Computed values

Compound; Method; Remark; Thermochemical reaction threshold ΔE(0 K) [eV]
reaction Si(O)H2(g) + e⁻ → Si(O)H⁻(g) + H(g); PBE0-D3(BJ)//ωB97X-D3(BJ); not checked against measurements; 1.44